First-principles data

Task: estimate the r2SCAN result for a neutral Si-site vacancy (site 2 of 5) in ordered Sn0.5Si2.5N4 [Pm, no. 6] (28 atoms per supercell, pure elements as reference).
Answer: formation energy 8.04 eV

Task: estimate the r2SCAN result for a neutral O interstitial defect in YCuF6 [R-3, no. 148] (32 atoms per supercell) (remark: doubtful).
Answer: net spin moment of the cell 8 μB